Rh3 W2 Zn1 (P4/mmm), (100) slab, top layer W$_{2}$Zn, then 3 Rh and, on the other side, top layer 3 Rh, then W$_{2}$Zn | r2SCAN | average surface formation energy: 2.81 J/m² | azimuthally averaged mean surface stress (tensile > 0): 2.3 N/m
Cl6 Cs2 Li1 Sc1 (R-3m), zirconium atom occupying a scandium lattice site ($\mathrm{Zr_{Sc}}$), site multiplicity 3, Wyckoff letter b, coordinates 0, 0, 0.5 | DD-RSH-CAM (remark: further charges may be stable) | (0/+1) charge transition level above the VBM: 5.04 eV | (0/+1) charge transition level below the CBM: 2.73 eV | (-1/0) charge transition level above the VBM: 7.28 eV | (-1/0) charge transition level below the CBM: 0.49 eV
zinc-blende SiGe (F-43m), B on Si's site next to a vacancy of Si, an ordered alloy | r2SCAN (remark: B_Si–v_Si(-3) can rearrange into a lower defect; B_Si–v_Si can rearrange into a lower defect; B_Si(-1) can rearrange into a lower defect) | binding energy of the complex ($\mathrm{B_{Si}}^{-1}$ + $\mathrm{V_{Si}}^{-2}$ → ($\mathrm{B_{Si}}$-$\mathrm{V_{Si}}$)$^{-3}$, positive = bound): -0.41 eV
Cd1 S1 Se4 Zn4 (Imm2), zinc vacancy ($\mathrm{V_{Zn}}$), Wyckoff 4d, x = 0, y = 0.2, z = 0.02, most favourable chemical potentials for this defect | r2SCAN with HSE06 band edges (remark: further charges may be stable) | energy of defect formation with the Fermi level at the gap centre: 1.31 eV